Simulation summary

Formula	Symmetry	Case	Functional	Remark	Result
BaPd3Ga4	P4/mmm, #123	neutral Ba interstitial, supercell of 32 atoms	r²SCAN+SOC	-	density of states within about 0.4 eV of the Fermi level 0.436 states/eV per atom
V6AlGe	Pm-3, #200	-	PBEsol	-	density of states within about 0.4 eV of the Fermi level 1.372 states/eV per atom; spin polarisation near the Fermi level -3.83 %; largest spin moment on one atom 0.100 μB
LaZrGe	I4/mmm, #139	Sn dopant on a Ge site, 1/10 substitution	PBEsol	-	density of states within about 0.4 eV of the Fermi level 1.200 states/eV per atom
Ta2Mo5C3N4	P-6m2, #187	P dopant on a C site (next to 3 Mo and 3 Ta), 16.7% P doping	r2SCAN	-	density of states within about 0.4 eV of the Fermi level 0.429 states/eV per atom
Pt2CuAl6	Immm, #71	neutral antisite Al on the Pt sublattice, supercell of 36 atoms	EV93	-	density of states within about 0.4 eV of the Fermi level 0.360 states/eV per atom
Y5S6	C2/m, #12	neutral missing Y atom (site 3 of 3), supercell of 33 atoms	r2SCAN	-	density of states within about 0.4 eV of the Fermi level 0.292 states/eV per atom
Cr3N2	C2/m, #12	C dopant on a N site (site 2 of 3), 1/18 substitution	r2SCAN	-	density of states within about 0.4 eV of the Fermi level 0.776 states/eV per atom
NiAg7	Fm-3m	Cu substituting for Ag (next to 12 Ag), 1 in 28	r2SCAN	doubtful	density of states within about 0.4 eV of the Fermi level 0.347 states/eV per atom
triclinic CuWO4	P-1	Ta substituting for W, 1 in 4	PBEsol	not the ground state	density of states within about 0.4 eV of the Fermi level 0.263 states/eV per atom; spin polarisation near the Fermi level 1.46 %; largest spin moment on one atom 0.545 μB
Ti2Pt9Zn	P4/mmm, #123	-	PBEsol	-	density of states within about 0.4 eV of the Fermi level 0.503 states/eV per atom
Y2TiInN	P4/mmm, #123	vanadium dopant on a Ti site, 25% V doping	LDA	-	density of states within about 0.4 eV of the Fermi level 0.755 states/eV per atom; spin polarisation near the Fermi level -0.30 %; net spin moment of the cell 4.26 μB; largest spin moment on one atom 1.547 μB
CoPd2	I4/mmm, #139	neutral missing Pd atom, supercell of 27 atoms	PBEsol	-	density of states within about 0.4 eV of the Fermi level 1.100 states/eV per atom; spin polarisation near the Fermi level -63.70 %; net spin moment of the cell 23.96 μB; largest spin moment on one atom 2.093 μB
Sc3Zn2Ga	P-3m1, #164	Ti dopant on a Sc site (8-fold site), 1/18 substitution	r²SCAN+D3(BJ)	-	density of states within about 0.4 eV of the Fermi level 0.631 states/eV per atom
AsP	P3m1	neutral As vacancy, 36-atom cell	LDA	-	density of states within about 0.4 eV of the Fermi level 0.226 states/eV per atom
Ba5Pd2Bi	Fmmm, #69	neutral missing Ba atom (14-fold site), supercell of 32 atoms	BLYP	doubtful: the average over energy may be far from the value at the Fermi level itself, and can even change the other way	density of states within about 0.4 eV of the Fermi level 0.736 states/eV per atom
ScTeS	Cmcm, #63	neutral interstitial O atom, supercell of 36 atoms	BLYP	-	density of states within about 0.4 eV of the Fermi level 0.236 states/eV per atom